Simulation summary

Task: estimate the r2SCAN+U result for PaU4O10 (space group I4/m).
Answer: magnetization M 0.6 μ_B/atom

Task: estimate the DFT-r2SCAN result for the Ni-V-Ga compound Ni2VGa (space group No. 123).
Answer: absorption cross section per unit volume of a small sphere in water from 400 to 700 nm 13 μm²/μm³ and absorption cross section per unit volume of a small sphere in water from 700 to 1350 nm 5.0 μm²/μm³